First-principles data

According to MACE-MPA-0 (machine-learned potential), orthorhombic ZrMnFeP2 (space group F222, orthorhombic) has a volume of 12.9 Å^3/atom.
At the rVV10 level, trigonal ZrVSe2Te2 (space group P3m1, trigonal) (remark: without LO-TO splitting) shows a highest phonon wavenumber at q = 0 (without LO–TO splitting) of 244 cm^-1.
According to DFT (PBEsol), triclinic In2SnTe5 (space group P1, triclinic) has a lowest zone-center optical phonon frequency (negative if imaginary) of 32.80 cm^-1.
At the DFT (PBEsol) level, orthorhombic Sc4BiSb3 (space group Cmmm, orthorhombic) (remark: without LO-TO splitting) shows a highest phonon wavenumber at q = 0 (without LO–TO splitting) of 239 cm^-1.
At the PBE0 level, tetragonal Sr2Ag2SeTeF2 (space group P4mm, tetragonal) shows a lowest zone-center optical phonon frequency (negative if imaginary) of 50.57 cm^-1.
At the DFT (PBEsol) level, HfSn3O8 (space group P2) shows an E_form of -2.17 eV atom⁻¹.
According to HSE06 hybrid DFT, Zn2SSe (space group P-4m2) (+1.6% biaxial strain in the (001) plane) has a calculated band gap E_g of 2.76 eV.
At the SCAN level, cubic BaNa2Mg (space group Fm-3m, cubic) shows a volume of 37.4 Å^3/atom.